| crystal | space group | functional | result |
|---|---|---|---|
| La4IrPd | P21/m | DFT (r2SCAN) | imaginary part of the interband dielectric function at 3 eV 11; imaginary part of the interband dielectric function at 5 eV 7.4 |
| Nb5Ga2As | I4/mcm, #140 | DFT (r2SCAN) | imaginary part of the interband dielectric function at 3 eV 18; imaginary part of the interband dielectric function at 5 eV 10 |
| Sr2Pd2Ge | C2/c, #15 | DFT (r2SCAN) | imaginary part of the interband dielectric function at 3 eV 7.1; imaginary part of the interband dielectric function at 5 eV 5.7 |
| Mg3Ag2Zn3 | Pmmm | DFT (r2SCAN) | imaginary part of the interband dielectric function at 3 eV 7.2; imaginary part of the interband dielectric function at 5 eV 1.7 |
| MgTi2Mo | P4/mmm, #123 | DFT (r2SCAN) | imaginary part of the interband dielectric function at 0.5 eV 67; imaginary part of the interband dielectric function at 0.75 eV 21; imaginary part of the interband dielectric function at 1 eV 27; imaginary part of the interband dielectric function at 1.25 eV 40; imaginary part of the interband dielectric function at 1.5 eV 32; imaginary part of the interband dielectric function at 2 eV 22 |
| BaAu4Zn6 | P-6m2 | DFT (r2SCAN) | imaginary part of the interband dielectric function at 0.5 eV 96; imaginary part of the interband dielectric function at 0.75 eV 62; imaginary part of the interband dielectric function at 1 eV 52; imaginary part of the interband dielectric function at 1.25 eV 39; imaginary part of the interband dielectric function at 1.5 eV 28; imaginary part of the interband dielectric function at 2 eV 16 |
| BaNiAs | P213 | DFT (r2SCAN) | imaginary part of the interband dielectric function at 0.5 eV 61; imaginary part of the interband dielectric function at 0.75 eV 13; imaginary part of the interband dielectric function at 1 eV 7.1; imaginary part of the interband dielectric function at 1.25 eV 12; imaginary part of the interband dielectric function at 1.5 eV 23; imaginary part of the interband dielectric function at 2 eV 12 |
| LaIr2GaSi | I4mm, #107 | DFT (r2SCAN) | imaginary part of the interband dielectric function at 0.5 eV 18; imaginary part of the interband dielectric function at 0.75 eV 20; imaginary part of the interband dielectric function at 1 eV 22; imaginary part of the interband dielectric function at 1.25 eV 16; imaginary part of the interband dielectric function at 1.5 eV 14; imaginary part of the interband dielectric function at 2 eV 17 |
| YPdPtAu | Pmmm | DFT (r2SCAN) | imaginary part of the interband dielectric function at 3 eV 18; imaginary part of the interband dielectric function at 5 eV 9.0 |
| La3Pd2Cu | P4/mmm, #123 | DFT (r2SCAN) | imaginary part of the interband dielectric function at 0.5 eV 78; imaginary part of the interband dielectric function at 0.75 eV 23; imaginary part of the interband dielectric function at 1 eV 11; imaginary part of the interband dielectric function at 1.25 eV 7.3; imaginary part of the interband dielectric function at 1.5 eV 9.0; imaginary part of the interband dielectric function at 2 eV 16 |
| PdPt5Zn6 | P2/m | DFT (r2SCAN) | imaginary part of the interband dielectric function at 3 eV 10; imaginary part of the interband dielectric function at 5 eV 6.7 |
| Ag2Au3Sn2 | C2/m, #12 | DFT (r2SCAN) | imaginary part of the interband dielectric function at 3 eV 9.3; imaginary part of the interband dielectric function at 5 eV 4.1 |
| Y5ZnS4 | I4/m, #87 | DFT (r2SCAN) | imaginary part of the interband dielectric function at 3 eV 5.7; imaginary part of the interband dielectric function at 5 eV 4.4 |
| NiIr4 | R-3m, #166 | DFT (r2SCAN) | imaginary part of the interband dielectric function at 3 eV 18; imaginary part of the interband dielectric function at 5 eV 7.4 |
| NiAuSn4 | P2_1/c, #14 | DFT (r2SCAN) | imaginary part of the interband dielectric function at 0.5 eV 90; imaginary part of the interband dielectric function at 0.75 eV 85; imaginary part of the interband dielectric function at 1 eV 63; imaginary part of the interband dielectric function at 1.25 eV 48; imaginary part of the interband dielectric function at 1.5 eV 41; imaginary part of the interband dielectric function at 2 eV 31 |
| GeTe3 | Pmm2, #25 | r2SCAN+rVV10 | imaginary part of the interband dielectric function at 0.5 eV 43; imaginary part of the interband dielectric function at 0.75 eV 13; imaginary part of the interband dielectric function at 1 eV 9.9; imaginary part of the interband dielectric function at 1.25 eV 25; imaginary part of the interband dielectric function at 1.5 eV 26; imaginary part of the interband dielectric function at 2 eV 21 |
| Ag2Bi | Fd-3m, #227 | DFT (r2SCAN) | imaginary part of the interband dielectric function at 0.5 eV 44; imaginary part of the interband dielectric function at 0.75 eV 38; imaginary part of the interband dielectric function at 1 eV 34; imaginary part of the interband dielectric function at 1.25 eV 28; imaginary part of the interband dielectric function at 1.5 eV 29; imaginary part of the interband dielectric function at 2 eV 28 |
| La4Bi2SbP | P2/m, #10 | r2SCAN+rVV10 | imaginary part of the interband dielectric function at 3 eV 11; imaginary part of the interband dielectric function at 5 eV 9.6 |
| LaCrC | P4/nmm, #129 | r2SCAN+rVV10 | imaginary part of the interband dielectric function at 3 eV 12; imaginary part of the interband dielectric function at 5 eV 10 |
| MnAlCr4S8 | F-43m, #216 | DFT (r2SCAN) | imaginary part of the interband dielectric function at 3 eV 5.6; imaginary part of the interband dielectric function at 5 eV 7.8 |
| Y2Pt4Al3Ge | P-4m2, #115 | DFT (r2SCAN) | imaginary part of the interband dielectric function at 3 eV 9.5; imaginary part of the interband dielectric function at 5 eV 8.0 |
| RuB2 | Pmmn, #59 | DFT (r2SCAN) | imaginary part of the interband dielectric function at 3 eV 9.1; imaginary part of the interband dielectric function at 5 eV 15 |
| Pd4CuAu3 | I4/mmm, #139 | DFT (r2SCAN) | imaginary part of the interband dielectric function at 3 eV 11; imaginary part of the interband dielectric function at 5 eV 5.0 |
| La2GaAl2 | C2/m, #12 | DFT (r2SCAN) | imaginary part of the interband dielectric function at 3 eV 12; imaginary part of the interband dielectric function at 5 eV 8.8 |